DFT results

Task: estimate the transition-state theory on ωB97M-V//r²SCAN+rVV10 result for the reaction [C4H9O3P]H* + HfCl4 → [C4H9O3P]HfCl3* + HCl at a full inhibitor layer of butylphosphonic acid (bound by BuPO3H2 + OH* → PC4H10O3* + H2O; 3.4 per nm²) on model native oxide of Mo: a-MoO$_{3}$, 4.1 OH nm⁻² (10 Pa gas pressure, 1.46 nm² cell) (remark: not checked against measurements; a chelated product may be lower; from a constrained structure, not a true saddle; one patch of a glass that a learned potential made; with estimated vibrations).
Answer: log10 of the rate constant of the reverse reaction in s⁻¹ at 250 °C 9.1

Q: What does transition-state theory on rev-vdW-DF2//r²SCAN+rVV10 give for the reaction MoCl5 → MoCl4* + Cl* at a full inhibitor layer of aniline (bound by aniline → C6H6N* + ½ H2; 2.0 per nm²) on clean W(110) (10 Pa gas pressure, 1.48 nm² cell) (remark: not checked against measurements; an unconfirmed saddle; its electronic state is in doubt; other bonds change too; with estimated vibrations)?
A: The log10 of the rate constant of the reverse reaction in s⁻¹ at 400 °C is 10.5 and the log10 γ (γ = reaction probability per collision) at 400 °C is 0.0.